DFT results

With r2SCAN+D3(BJ)-ATM, we obtain for Ti₄C₂SSe (P-6m2, no. 187) an enthalpy of formation of -1.4 eV atom⁻¹.